HSE predicts that cinnabar HgTe (uniaxial [0001] strain of -2.4%) has an a of 4.764 Å, a cell parameter along the c axis of 10.09 Å, a D_calc of 8.239 g/cc, an average nearest-neighbor distance ⟨d_NN⟩ of 2.698 Å, a d_min(Hg–first shell) of 2.698 Å and a distance from mercury to the furthest atom in its first coordination sphere of 2.698 Å. Experiment gives unstrained HgTe (coloradoite, F-43m) a density of 8.07 g/cm³ (natural mineral).

PET-OMat-S (machine-learned potential) gives Au7Co [Fm-3m, no. 225] (remark: not the ground state) a V/N of 17.3 Å³ per atom.

TPSS gives SrAg2SiS3Se [P1] (remark: doubtful: it includes the strain energy of another functional's geometry) an E_form of -0.84 eV/atom.

r2SCAN+D3(BJ) predicts that C18H12N2O2 [P-1] has an electron band mass of 4.63 m_0.

HSE gives BiZrSc [P4/nmm, no. 129] a V/N of 24.2 Å³ per atom.

r²SCAN predicts that EuCd2Sb2 [P-3m1, no. 164] has a density of electronic states g(E) within roughly 0.2 eV on either side of the Fermi level of 0.353 states/eV per atom, a spin polarization P close to the Fermi level of 93.43 % and a largest atomic spin magnetic moment of 6.570 μ_B.

GGA-PBEsol gives ZnTe [P63/mmc, no. 194] (pressurized to 2 GPa) a volume strain ε_V of -4.576 %.

HSE06+D3 predicts that C6H11NO2 [Pna21, no. 33] (pressurized to 6 GPa) has a V/N of 6.5 Å³ per atom.

DFT-LDA gives FeUS3 [Cmcm, no. 63] (+2.4% strain along [001], no Poisson relaxation) a computed band gap E_g of 0.00 eV.

r2SCAN+rVV10 predicts that Ti2SnS3Se3 [P3m1] (-0.5% uniaxial strain along [1-100]) has a ⟨ε_⊥⟩ of 0.127 %.

HSE06+D3 gives C10H2I2O2S2 [C2/c, no. 15] a V/N of 17.5 Å³ per atom.

MACE-MPA-0 (machine-learned potential) gives InLi2AsI6 [R-3, no. 148] a softest optical mode frequency at q = 0 (negative if unstable) of 31.85 cm^-1.

GGA-PBEsol gives Mg3Nb2S8 [C2/m] a directionally averaged hole effective mass (harmonic mean) of 1.048 m_0.

GGA-PBEsol gives Mo8Nb2Ta [C2/m, no. 12] a Debye temperature from elastic constants of 424.6 K.

PET-OMat-S (machine-learned potential) gives V2TaC2 [P63/mmc, no. 194] a V/N of 11.7 Å³ per atom.

HSE gives AgLi3Sr4Te4F4 [I-42m, no. 121] (-3% strain along [110], no Poisson relaxation) a computed band gap E_g of 3.21 eV.

HSE predicts that Pd2NiGe4 [R-3m] has a computed band gap E_g of 0.00 eV.

DFT-LDA predicts that AgScBaSe3 [P21/m, no. 11] (under biaxial strain of -0.8% in the (001) plane) has a computed lowest direct bandgap of 0.665 eV.

GGA-PBEsol gives Sc6As3Sb2Bi [C2/m, no. 12] a V/N of 22.3 Å³ per atom.

r²SCAN gives AlAgS2 [Amm2, no. 38] an E_form of -0.75 eV/atom.

rev-vdW-DF2 gives C2HgN2 [I-42d, no. 122] (+3% [110]/[001] shear strain) (remark: doubtful: it relaxed to a cell whose proportions differ from the given one's by over 8%) an electron band mass of 1.06 m_0.

DFT-LDA gives NaIrF6 [R-3m] (remark: doubtful: it includes the strain energy of another functional's geometry) an E_form of -1.96 eV/atom.

PBEsol+DMFT gives Ni3Fe2Mn2 [Imm2, no. 44] a largest paramagnetic-state d-shell local moment at long times of 1.108 μ_B, an instantaneous d-shell moment (maximum over sites) of 2.297 μ_B and a QP mass enhancement of 2.061.

DFT-LDA predicts that TiSiGe [Fdd2] (+3% uniaxial strain along [100]) (remark: doubtful) has a strain energy E_s of 9.273 meV per atom.

r2SCAN+rVV10 gives MnPt3Fe4 [Pmmm, no. 47] a computed band gap E_g of 0.00 eV.

vdW-DF-cx gives MnBa2B2O6 [C2/m, no. 12] (spin-polarized, FM) (remark: doubtful) a directionally averaged hole effective mass (harmonic mean) of 1.919 m_0.

GGA-PBEsol gives Al2InBP4 [Cm, no. 8] (remark: doubtful) an electron band mass of 0.47 m_0.

GGA-PBEsol predicts that Zn2Ca6N [Fm-3m, no. 225] (cell parameters taken from Ca6Mg2N) (remark: doubtful) has a density of electronic states g(E) within roughly 0.2 eV on either side of the Fermi level of 0.851 states/eV per atom.

rSCAN gives Al4Co5Ta [P4/mmm, no. 123] a density of electronic states g(E) within roughly 0.2 eV on either side of the Fermi level of 0.354 states/eV per atom.

HSE gives K2TlPO4 [Imm2] (+1.5% biaxial strain in the (001) plane) a V/N of 18.1 Å³ per atom.

LDA (VWN) predicts that BiCu2 [P63/mmc, no. 194] (cell parameters taken from Cu2In) has a computed band gap E_g of 0.00 eV.

PET-OMat-S (machine-learned potential) predicts that Ni2Sc2Ge3 [Cmcm, no. 63] has a softest optical mode frequency at q = 0 (negative if unstable) of 66.81 cm^-1.